r²SCAN run on a-HfO2 with an Al3Ru metal gate (remark: a learned potential made the glass) finished: Φm of the separated electrode = 4.092 eV, work per unit area to separate the interface without relaxation = 1.912 J/m^2
r2SCAN+rVV10 run on Pnnm CaBr2(010) on I4/mcm Ba3SiO5(110) finished: ideal work of separation = 0.94 J/m^2, closest atomic contact across the interface = 2.11 Å, interface dipole potential step ΔV = 2.64 eV
HSE06 with r2SCAN's spin-orbit shift run on Mo0.5W0.5S2 on PtSe2 finished: theoretical Eg(bottom layer) = 1.741 eV, theoretical Eg(top layer) = 2.051 eV
r2SCAN with HSE06 band edges run on PtSi on AlN(000-1) (remark: this method failed its lab check) finished: n-type barrier height = 2.29 eV, p-type barrier height = 3.32 eV